Calculated properties

compound  space group  system  theory  result
tetragonal Au9AgIn2  I4/mmm, No. 139  I4/mmm configuration, 56% heteroatomic pairs  DFT (r2SCAN)  mass density 16.13 g cm⁻³; average nearest-neighbor distance 2.927 Å; a 5.870 Å; cell parameter along the c axis 25.22 Å
orthorhombic Al4B3P7  Imm2, No. 44  -  DFT (r2SCAN)  mass density 2.587 g cm⁻³; average nearest-neighbor distance 2.112 Å; a 3.539 Å; lattice parameter b 24.84 Å; cell parameter along the c axis 5.217 Å; d_avg (P site to first-shell neighbours) 2.144 Å
Cd5Hg3S8  P3m1  P3m1 order with 38% unlike pairs  TPSS  calculated minimum direct band gap 0.501 eV
SnGeSi4N8  Pm  -  DFT (r2SCAN)  a 7.825 Å; lattice parameter b 3.014 Å; cell parameter along the c axis 7.909 Å; mass density 4.243 g cm⁻³; average nearest-neighbor distance 1.758 Å; β angle of the conventional unit cell 119.3 deg